Relaxed structures from a DFT study of atomic H adsorbed on Ir(111) precovered with 3.7 N per nm²

They can include metastable forms and reference structures, such as a clean host or a free molecule. Learned potentials proposed many of the starting structures, and made any amorphous part.

A slab (HIr150N6), relaxed in rev-vdW-DF2 with the first 100 atoms held:
157
Lattice="13.643 0 0 -6.8215 11.8152 0 0 0 25" pbc="T T F"
Ir 1.364 0.788 6
Ir 4.093 0.788 6
Ir 6.821 0.788 6
Ir 9.55 0.788 6
Ir 12.279 0.788 6
Ir 0 3.151 6
Ir 2.729 3.151 6
Ir 5.457 3.151 6
Ir 8.186 3.151 6
Ir 10.914 3.151 6
Ir -1.364 5.514 6
Ir 1.364 5.514 6
Ir 4.093 5.514 6
Ir 6.822 5.514 6
Ir 9.55 5.514 6
Ir -2.729 7.877 6
Ir 0 7.877 6
Ir 2.729 7.877 6
Ir 5.457 7.877 6
Ir 8.186 7.877 6
Ir -4.093 10.24 6
Ir -1.364 10.24 6
Ir 1.364 10.24 6
Ir 4.093 10.24 6
Ir 6.822 10.24 6
Ir 0 0 8.228
Ir 2.729 0 8.228
Ir 5.457 0 8.228
Ir 8.186 0 8.228
Ir 10.914 0 8.228
Ir -1.364 2.363 8.228
Ir 1.364 2.363 8.228
Ir 4.093 2.363 8.228
Ir 6.822 2.363 8.228
Ir 9.55 2.363 8.228
Ir -2.729 4.726 8.228
Ir 0 4.726 8.228
Ir 2.729 4.726 8.228
Ir 5.457 4.726 8.228
Ir 8.186 4.726 8.228
Ir -4.093 7.089 8.228
Ir -1.364 7.089 8.228
Ir 1.364 7.089 8.228
Ir 4.093 7.089 8.228
Ir 6.821 7.089 8.228
Ir -5.457 9.452 8.228
Ir -2.729 9.452 8.228
Ir 0 9.452 8.228
Ir 2.729 9.452 8.228
Ir 5.457 9.452 8.228
Ir 0 1.575 10.456
Ir 2.729 1.575 10.456
Ir 5.457 1.575 10.456
Ir 8.186 1.575 10.456
Ir 10.914 1.575 10.456
Ir -1.364 3.938 10.456
Ir 1.364 3.938 10.456
Ir 4.093 3.938 10.456
Ir 6.822 3.938 10.456
Ir 9.55 3.938 10.456
Ir -2.729 6.301 10.456
Ir 0 6.301 10.456
Ir 2.729 6.301 10.456
Ir 5.457 6.301 10.456
Ir 8.186 6.301 10.456
Ir -4.093 8.665 10.456
Ir -1.364 8.665 10.456
Ir 1.364 8.665 10.456
Ir 4.093 8.665 10.456
Ir 6.821 8.665 10.456
Ir -5.457 11.027 10.456
Ir -2.729 11.027 10.456
Ir 0 11.027 10.456
Ir 2.729 11.027 10.456
Ir 5.457 11.027 10.456
Ir 1.364 0.788 12.684
Ir 4.093 0.788 12.684
Ir 6.821 0.788 12.684
Ir 9.55 0.788 12.684
Ir 12.279 0.788 12.684
Ir 0 3.151 12.684
Ir 2.729 3.151 12.684
Ir 5.457 3.151 12.684
Ir 8.186 3.151 12.684
Ir 10.914 3.151 12.684
Ir -1.364 5.514 12.684
Ir 1.364 5.514 12.684
Ir 4.093 5.514 12.684
Ir 6.822 5.514 12.684
Ir 9.55 5.514 12.684
Ir -2.729 7.877 12.684
Ir 0 7.877 12.684
Ir 2.729 7.877 12.684
Ir 5.457 7.877 12.684
Ir 8.186 7.877 12.684
Ir -4.093 10.24 12.684
Ir -1.364 10.24 12.684
Ir 1.364 10.24 12.684
Ir 4.093 10.24 12.684
Ir 6.822 10.24 12.684
Ir 0 0 14.841
Ir 4.09 2.364 14.847
Ir 9.554 2.362 14.846
Ir 0 4.723 14.843
Ir 6.818 7.092 14.846
Ir 2.73 9.454 14.843
Ir 2.728 0.01 14.915
Ir 5.447 0.007 14.895
Ir 10.914 0 14.927
Ir -1.365 2.363 14.926
Ir 1.366 2.359 14.925
Ir 6.822 2.365 14.907
Ir -2.72 4.72 14.911
Ir 2.723 4.718 14.902
Ir 5.46 4.725 14.905
Ir 8.185 4.726 14.906
Ir -1.36 7.081 14.902
Ir 1.371 7.085 14.916
Ir 4.096 7.098 14.902
Ir 9.538 7.095 14.889
Ir 8.175 9.45 14.914
Ir -2.724 9.452 14.88
Ir 0.011 9.455 14.904
Ir 5.461 9.453 14.924
Ir 1.371 11.811 14.914
Ir 0 1.584 17.149
Ir 2.725 1.573 17.136
Ir 10.915 1.576 17.147
Ir -1.375 3.936 17.145
Ir 1.374 3.93 17.146
Ir 6.826 3.939 17.052
Ir -2.774 6.329 17.075
Ir 2.762 6.281 17.071
Ir -1.357 8.625 17.107
Ir -4.063 8.679 17.069
Ir 4.108 8.659 17.147
Ir 6.822 8.67 17.139
Ir -2.753 10.991 17.097
Ir 2.727 11.037 17.142
Ir 5.45 11.023 17.147
Ir -0.018 11.066 17.097
Ir 8.135 1.539 17.156
Ir 5.511 1.554 17.155
Ir 4.08 4.002 17.157
Ir 9.56 4.006 17.154
Ir 5.399 6.282 17.155
Ir 8.245 6.273 17.158
Ir -0.015 6.37 17.161
Ir 1.304 8.632 17.161
Ir -5.386 10.982 17.168
H -1.387 10.241 18.148
N 4.126 2.375 18.247
N 6.831 7.055 18.247
N 9.524 2.382 18.254
N 0.004 4.755 18.26
N 2.705 9.43 18.258
N -6.788 11.795 18.264

A slab (HIr150N6), relaxed in rev-vdW-DF2 with the first 100 atoms held:
157
Lattice="13.643 0 0 -6.8215 11.8152 0 0 0 25" pbc="T T F"
Ir 1.364 0.788 6
Ir 4.093 0.788 6
Ir 6.821 0.788 6
Ir 9.55 0.788 6
Ir 12.279 0.788 6
Ir 0 3.151 6
Ir 2.729 3.151 6
Ir 5.457 3.151 6
Ir 8.186 3.151 6
Ir 10.914 3.151 6
Ir -1.364 5.514 6
Ir 1.364 5.514 6
Ir 4.093 5.514 6
Ir 6.822 5.514 6
Ir 9.55 5.514 6
Ir -2.729 7.877 6
Ir 0 7.877 6
Ir 2.729 7.877 6
Ir 5.457 7.877 6
Ir 8.186 7.877 6
Ir -4.093 10.24 6
Ir -1.364 10.24 6
Ir 1.364 10.24 6
Ir 4.093 10.24 6
Ir 6.822 10.24 6
Ir 0 0 8.228
Ir 2.729 0 8.228
Ir 5.457 0 8.228
Ir 8.186 0 8.228
Ir 10.914 0 8.228
Ir -1.364 2.363 8.228
Ir 1.364 2.363 8.228
Ir 4.093 2.363 8.228
Ir 6.822 2.363 8.228
Ir 9.55 2.363 8.228
Ir -2.729 4.726 8.228
Ir 0 4.726 8.228
Ir 2.729 4.726 8.228
Ir 5.457 4.726 8.228
Ir 8.186 4.726 8.228
Ir -4.093 7.089 8.228
Ir -1.364 7.089 8.228
Ir 1.364 7.089 8.228
Ir 4.093 7.089 8.228
Ir 6.821 7.089 8.228
Ir -5.457 9.452 8.228
Ir -2.729 9.452 8.228
Ir 0 9.452 8.228
Ir 2.729 9.452 8.228
Ir 5.457 9.452 8.228
Ir 0 1.575 10.456
Ir 2.729 1.575 10.456
Ir 5.457 1.575 10.456
Ir 8.186 1.575 10.456
Ir 10.914 1.575 10.456
Ir -1.364 3.938 10.456
Ir 1.364 3.938 10.456
Ir 4.093 3.938 10.456
Ir 6.822 3.938 10.456
Ir 9.55 3.938 10.456
Ir -2.729 6.301 10.456
Ir 0 6.301 10.456
Ir 2.729 6.301 10.456
Ir 5.457 6.301 10.456
Ir 8.186 6.301 10.456
Ir -4.093 8.665 10.456
Ir -1.364 8.665 10.456
Ir 1.364 8.665 10.456
Ir 4.093 8.665 10.456
Ir 6.821 8.665 10.456
Ir -5.457 11.027 10.456
Ir -2.729 11.027 10.456
Ir 0 11.027 10.456
Ir 2.729 11.027 10.456
Ir 5.457 11.027 10.456
Ir 1.364 0.788 12.684
Ir 4.093 0.788 12.684
Ir 6.821 0.788 12.684
Ir 9.55 0.788 12.684
Ir 12.279 0.788 12.684
Ir 0 3.151 12.684
Ir 2.729 3.151 12.684
Ir 5.457 3.151 12.684
Ir 8.186 3.151 12.684
Ir 10.914 3.151 12.684
Ir -1.364 5.514 12.684
Ir 1.364 5.514 12.684
Ir 4.093 5.514 12.684
Ir 6.822 5.514 12.684
Ir 9.55 5.514 12.684
Ir -2.729 7.877 12.684
Ir 0 7.877 12.684
Ir 2.729 7.877 12.684
Ir 5.457 7.877 12.684
Ir 8.186 7.877 12.684
Ir -4.093 10.24 12.684
Ir -1.364 10.24 12.684
Ir 1.364 10.24 12.684
Ir 4.093 10.24 12.684
Ir 6.822 10.24 12.684
Ir 5.452 0.003 14.837
Ir 1.363 2.364 14.846
Ir 5.461 4.724 14.847
Ir 10.91 4.729 14.849
Ir -5.454 9.45 14.847
Ir 2.727 -0.001 14.924
Ir -1.363 2.373 14.912
Ir 4.093 2.365 14.924
Ir 6.817 2.362 14.916
Ir 9.557 2.373 14.891
Ir -0.008 4.72 14.912
Ir 2.74 4.714 14.905
Ir 8.185 4.73 14.919
Ir -1.37 7.078 14.89
Ir 1.372 7.099 14.882
Ir 4.095 7.087 14.918
Ir 6.821 7.09 14.92
Ir 9.546 7.088 14.919
Ir -2.73 9.457 14.915
Ir 0 9.459 14.915
Ir 2.727 9.453 14.852
Ir 5.46 9.452 14.918
Ir -6.806 11.811 14.905
Ir 1.358 11.812 14.915
Ir 4.089 11.804 14.882
Ir 10.917 1.52 17.077
Ir 2.726 1.576 17.147
Ir 5.449 1.593 17.147
Ir 8.233 1.598 17.085
Ir -1.349 3.929 17.133
Ir 4.086 3.937 17.136
Ir 0.048 6.327 17.077
Ir 2.687 6.286 17.065
Ir 8.187 6.3 17.111
Ir -1.361 8.613 17.085
Ir -5.46 11.034 17.136
Ir -2.749 11.025 17.146
Ir 0.026 11.013 17.143
Ir 5.45 11.072 17.066
Ir -0.066 1.55 17.158
Ir 6.87 3.892 17.157
Ir 9.501 3.901 17.151
Ir 1.354 4.009 17.158
Ir -2.72 6.363 17.152
Ir 5.445 6.365 17.156
Ir -4.03 8.647 17.156
Ir 1.31 8.649 17.156
Ir 4.129 8.644 17.157
Ir 6.762 8.644 17.156
Ir 2.716 11.083 17.156
N 1.334 2.381 18.249
N 5.471 4.737 18.246
N 10.906 4.732 18.226
N 8.184 9.433 18.248
N 2.722 9.456 18.246
N -1.349 11.807 18.261
H 8.193 6.296 18.712

A slab (HIr150N6), relaxed in rev-vdW-DF2 with the first 100 atoms held:
157
Lattice="13.643 0 0 -6.8215 11.8152 0 0 0 25" pbc="T T F"
Ir 1.364 0.788 6
Ir 4.093 0.788 6
Ir 6.821 0.788 6
Ir 9.55 0.788 6
Ir 12.279 0.788 6
Ir 0 3.151 6
Ir 2.729 3.151 6
Ir 5.457 3.151 6
Ir 8.186 3.151 6
Ir 10.914 3.151 6
Ir -1.364 5.514 6
Ir 1.364 5.514 6
Ir 4.093 5.514 6
Ir 6.822 5.514 6
Ir 9.55 5.514 6
Ir -2.729 7.877 6
Ir 0 7.877 6
Ir 2.729 7.877 6
Ir 5.457 7.877 6
Ir 8.186 7.877 6
Ir -4.093 10.24 6
Ir -1.364 10.24 6
Ir 1.364 10.24 6
Ir 4.093 10.24 6
Ir 6.822 10.24 6
Ir 0 0 8.228
Ir 2.729 0 8.228
Ir 5.457 0 8.228
Ir 8.186 0 8.228
Ir 10.914 0 8.228
Ir -1.364 2.363 8.228
Ir 1.364 2.363 8.228
Ir 4.093 2.363 8.228
Ir 6.822 2.363 8.228
Ir 9.55 2.363 8.228
Ir -2.729 4.726 8.228
Ir 0 4.726 8.228
Ir 2.729 4.726 8.228
Ir 5.457 4.726 8.228
Ir 8.186 4.726 8.228
Ir -4.093 7.089 8.228
Ir -1.364 7.089 8.228
Ir 1.364 7.089 8.228
Ir 4.093 7.089 8.228
Ir 6.821 7.089 8.228
Ir -5.457 9.452 8.228
Ir -2.729 9.452 8.228
Ir 0 9.452 8.228
Ir 2.729 9.452 8.228
Ir 5.457 9.452 8.228
Ir 0 1.575 10.456
Ir 2.729 1.575 10.456
Ir 5.457 1.575 10.456
Ir 8.186 1.575 10.456
Ir 10.914 1.575 10.456
Ir -1.364 3.938 10.456
Ir 1.364 3.938 10.456
Ir 4.093 3.938 10.456
Ir 6.822 3.938 10.456
Ir 9.55 3.938 10.456
Ir -2.729 6.301 10.456
Ir 0 6.301 10.456
Ir 2.729 6.301 10.456
Ir 5.457 6.301 10.456
Ir 8.186 6.301 10.456
Ir -4.093 8.665 10.456
Ir -1.364 8.665 10.456
Ir 1.364 8.665 10.456
Ir 4.093 8.665 10.456
Ir 6.821 8.665 10.456
Ir -5.457 11.027 10.456
Ir -2.729 11.027 10.456
Ir 0 11.027 10.456
Ir 2.729 11.027 10.456
Ir 5.457 11.027 10.456
Ir 1.364 0.788 12.684
Ir 4.093 0.788 12.684
Ir 6.821 0.788 12.684
Ir 9.55 0.788 12.684
Ir 12.279 0.788 12.684
Ir 0 3.151 12.684
Ir 2.729 3.151 12.684
Ir 5.457 3.151 12.684
Ir 8.186 3.151 12.684
Ir 10.914 3.151 12.684
Ir -1.364 5.514 12.684
Ir 1.364 5.514 12.684
Ir 4.093 5.514 12.684
Ir 6.822 5.514 12.684
Ir 9.55 5.514 12.684
Ir -2.729 7.877 12.684
Ir 0 7.877 12.684
Ir 2.729 7.877 12.684
Ir 5.457 7.877 12.684
Ir 8.186 7.877 12.684
Ir -4.093 10.24 12.684
Ir -1.364 10.24 12.684
Ir 1.364 10.24 12.684
Ir 4.093 10.24 12.684
Ir 6.822 10.24 12.684
Ir 10.909 0.004 14.837
Ir 6.822 2.368 14.848
Ir 2.729 4.728 14.849
Ir 10.912 4.726 14.847
Ir 0.001 9.453 14.847
Ir 8.184 0.001 14.925
Ir 1.373 2.37 14.887
Ir 4.095 2.374 14.91
Ir 9.549 2.369 14.927
Ir 12.272 2.36 14.913
Ir 0.001 4.729 14.906
Ir 5.454 4.721 14.912
Ir 8.198 4.716 14.916
Ir -1.368 7.09 14.91
Ir 1.363 7.089 14.906
Ir 4.097 7.078 14.89
Ir 6.833 7.099 14.89
Ir 9.542 7.084 14.93
Ir -2.73 9.451 14.918
Ir 2.731 9.459 14.912
Ir 5.459 9.458 14.919
Ir 8.184 9.451 14.852
Ir -4.097 11.803 14.882
Ir -1.347 11.812 14.906
Ir 6.815 11.811 14.916
Ir 2.731 1.523 17.077
Ir 0.046 1.602 17.083
Ir 8.183 1.578 17.149
Ir 10.908 1.594 17.146
Ir 4.105 3.929 17.134
Ir 9.553 3.931 17.138
Ir 0.006 6.3 17.054
Ir 5.491 6.325 17.074
Ir 8.148 6.284 17.141
Ir 4.091 8.614 17.085
Ir -0.001 11.031 17.138
Ir 2.706 11.024 17.146
Ir 5.482 11.015 17.143
Ir -2.734 11.07 17.065
Ir 5.387 1.546 17.159
Ir -1.311 3.9 17.157
Ir 1.312 3.909 17.154
Ir 6.806 4.001 17.155
Ir -2.725 6.364 17.155
Ir 2.728 6.363 17.156
Ir -4.05 8.648 17.155
Ir -1.418 8.639 17.159
Ir 1.422 8.641 17.159
Ir 6.761 8.652 17.152
Ir -5.471 11.087 17.154
N 6.787 2.379 18.249
N 2.716 4.733 18.234
N -5.462 9.46 18.235
N -2.702 4.741 18.251
N 0 9.43 18.256
N 4.106 11.806 18.26
H 8.188 6.315 18.74

A slab (HIr150N6), relaxed in rev-vdW-DF2 with the first 100 atoms held:
157
Lattice="13.643 0 0 -6.8215 11.8152 0 0 0 25" pbc="T T F"
Ir 1.364 0.788 6
Ir 4.093 0.788 6
Ir 6.821 0.788 6
Ir 9.55 0.788 6
Ir 12.279 0.788 6
Ir 0 3.151 6
Ir 2.729 3.151 6
Ir 5.457 3.151 6
Ir 8.186 3.151 6
Ir 10.914 3.151 6
Ir -1.364 5.514 6
Ir 1.364 5.514 6
Ir 4.093 5.514 6
Ir 6.822 5.514 6
Ir 9.55 5.514 6
Ir -2.729 7.877 6
Ir 0 7.877 6
Ir 2.729 7.877 6
Ir 5.457 7.877 6
Ir 8.186 7.877 6
Ir -4.093 10.24 6
Ir -1.364 10.24 6
Ir 1.364 10.24 6
Ir 4.093 10.24 6
Ir 6.822 10.24 6
Ir 0 0 8.228
Ir 2.729 0 8.228
Ir 5.457 0 8.228
Ir 8.186 0 8.228
Ir 10.914 0 8.228
Ir -1.364 2.363 8.228
Ir 1.364 2.363 8.228
Ir 4.093 2.363 8.228
Ir 6.822 2.363 8.228
Ir 9.55 2.363 8.228
Ir -2.729 4.726 8.228
Ir 0 4.726 8.228
Ir 2.729 4.726 8.228
Ir 5.457 4.726 8.228
Ir 8.186 4.726 8.228
Ir -4.093 7.089 8.228
Ir -1.364 7.089 8.228
Ir 1.364 7.089 8.228
Ir 4.093 7.089 8.228
Ir 6.821 7.089 8.228
Ir -5.457 9.452 8.228
Ir -2.729 9.452 8.228
Ir 0 9.452 8.228
Ir 2.729 9.452 8.228
Ir 5.457 9.452 8.228
Ir 0 1.575 10.456
Ir 2.729 1.575 10.456
Ir 5.457 1.575 10.456
Ir 8.186 1.575 10.456
Ir 10.914 1.575 10.456
Ir -1.364 3.938 10.456
Ir 1.364 3.938 10.456
Ir 4.093 3.938 10.456
Ir 6.822 3.938 10.456
Ir 9.55 3.938 10.456
Ir -2.729 6.301 10.456
Ir 0 6.301 10.456
Ir 2.729 6.301 10.456
Ir 5.457 6.301 10.456
Ir 8.186 6.301 10.456
Ir -4.093 8.665 10.456
Ir -1.364 8.665 10.456
Ir 1.364 8.665 10.456
Ir 4.093 8.665 10.456
Ir 6.821 8.665 10.456
Ir -5.457 11.027 10.456
Ir -2.729 11.027 10.456
Ir 0 11.027 10.456
Ir 2.729 11.027 10.456
Ir 5.457 11.027 10.456
Ir 1.364 0.788 12.684
Ir 4.093 0.788 12.684
Ir 6.821 0.788 12.684
Ir 9.55 0.788 12.684
Ir 12.279 0.788 12.684
Ir 0 3.151 12.684
Ir 2.729 3.151 12.684
Ir 5.457 3.151 12.684
Ir 8.186 3.151 12.684
Ir 10.914 3.151 12.684
Ir -1.364 5.514 12.684
Ir 1.364 5.514 12.684
Ir 4.093 5.514 12.684
Ir 6.822 5.514 12.684
Ir 9.55 5.514 12.684
Ir -2.729 7.877 12.684
Ir 0 7.877 12.684
Ir 2.729 7.877 12.684
Ir 5.457 7.877 12.684
Ir 8.186 7.877 12.684
Ir -4.093 10.24 12.684
Ir -1.364 10.24 12.684
Ir 1.364 10.24 12.684
Ir 4.093 10.24 12.684
Ir 6.822 10.24 12.684
Ir 5.459 0.001 14.848
Ir 9.545 2.365 14.838
Ir 5.456 4.73 14.849
Ir 1.366 7.091 14.849
Ir 9.548 7.088 14.847
Ir 2.728 0.001 14.916
Ir 8.186 0.006 14.913
Ir 10.913 0.007 14.915
Ir 13.639 0 14.854
Ir 1.36 2.351 14.883
Ir 4.109 2.361 14.906
Ir 6.82 2.363 14.925
Ir 12.272 2.361 14.915
Ir 0.009 4.735 14.887
Ir 2.73 4.737 14.914
Ir 8.187 4.728 14.926
Ir 10.908 4.723 14.914
Ir -1.365 7.092 14.907
Ir 4.085 7.087 14.915
Ir 6.831 7.079 14.906
Ir 2.733 9.44 14.892
Ir 8.178 9.45 14.922
Ir -2.731 9.453 14.909
Ir -0.002 9.451 14.909
Ir 5.464 9.458 14.894
Ir 2.722 1.616 17.065
Ir 5.456 1.576 17.14
Ir 8.165 1.569 17.148
Ir 10.938 1.566 17.143
Ir 1.367 3.888 17.078
Ir -1.317 3.967 17.084
Ir 9.543 3.959 17.149
Ir 2.735 6.29 17.137
Ir 5.448 6.329 17.141
Ir 8.191 6.296 17.139
Ir 6.797 8.641 17.109
Ir -1.362 8.662 17.055
Ir 4.124 8.693 17.123
Ir 2.727 10.982 17.083
Ir -0.01 1.641 17.158
Ir 4.024 3.906 17.162
Ir 6.825 3.932 17.151
Ir -2.677 6.264 17.161
Ir -0.054 6.274 17.156
Ir -4.1 8.727 17.16
Ir 1.368 8.726 17.153
Ir -5.417 11.008 17.158
Ir -2.784 11 17.16
Ir 0.058 11.002 17.161
Ir 5.408 11.044 17.15
N 0.004 0.02 18.247
N 1.35 7.097 18.237
N 9.566 2.356 18.262
N 5.428 4.72 18.257
N -4.07 7.103 18.258
H 5.468 8.719 18.322
N -1.366 11.789 18.257
